- PrIr3B2 (space group P6/mmm): PBEsol with the coupling to phonons linear specific heat coefficient 10.25 mJ/(mol K²)